First-principles data

Compound; Space group; System; Method; Remark; Result
Sc₂IrNi₂Pt; C2/m; -; PBEsol; -; B0 191 GPa
YCu4Al2; I4/mmm; (101) surface, 7.9 Å film; r²SCAN+SOC; doubtful; N(E) within ~0.2 eV of EF 0.335 states/eV per atom